Cs2CO3 (cesium carbonate) (P63/mmc, No. 194)
functional: r2SCAN
electrons per atom (filled shells, Cs 5p): 5.9
band centre from the valence band top (filled shells, Cs 5p): -7.56 eV
electrons per atom (filled shells, C 2p): 1.4
band centre from the valence band top (filled shells, C 2p): -5.49 eV
electrons per atom (filled shells, O 2p): 4.9
band centre from the valence band top (filled shells, O 2p): -2.75 eV

Bi3AuO6 (Cmc21, No. 36)
functional: r2SCAN
electrons per atom (filled shells, Bi 6s): 1.8
band centre from the valence band top (filled shells, Bi 6s): -8.70 eV
electrons per atom (filled shells, Bi 6p): 1.4
band centre from the valence band top (filled shells, Bi 6p): -3.77 eV
electrons per atom (filled shells, Au 5d): 8.8
band centre from the valence band top (filled shells, Au 5d): -4.27 eV

Mg4AgZn2 (R-3m, No. 166)
functional: r2SCAN
electrons per atom (filled shells, Ag 4d): 9.9
band centre from the Fermi level (filled shells, Ag 4d): -5.55 eV
electrons per atom (filled shells, Zn 3d): 10
band centre from the Fermi level (filled shells, Zn 3d): -7.67 eV

LaMg6Ga2 (P4/mmm)
functional: r2SCAN
electrons per atom (filled shells, La 5d): 2.3
band centre from the Fermi level (filled shells, La 5d): -1.75 eV
electrons per atom (filled shells, La 4f): 0.1
band centre from the Fermi level (filled shells, La 4f): -1.17 eV
electrons per atom (filled shells, Ga 4s): 1.3
band centre from the Fermi level (filled shells, Ga 4s): -6.33 eV

Ta2Fe5GaB2 (P4/mbm, No. 127)
functional: r2SCAN
electrons per atom (filled shells, Ga 4p): 2.6
band centre from the Fermi level (filled shells, Ga 4p): -3.73 eV
electrons per atom (filled shells, B 2p): 2.7
band centre from the Fermi level (filled shells, B 2p): -4.31 eV

ScCoSb (P-62m, No. 189)
functional: r2SCAN
electrons per atom (filled shells, Sb 5p): 3.9
band centre from the Fermi level (filled shells, Sb 5p): -3.94 eV

Fr4Ca3H10 (I4/mmm)
functional: r2SCAN
electrons per atom (filled shells, H 1s): 1.6
band centre from the valence band top (filled shells, H 1s): -0.88 eV

Tl2Mg(SO4)2·6H2O (P21/c)
functional: r2SCAN
electrons per atom (filled shells, S 3p): 1.2
band centre from the valence band top (filled shells, S 3p): -5.85 eV
electrons per atom (filled shells, O 2p): 5.0
band centre from the valence band top (filled shells, O 2p): -3.18 eV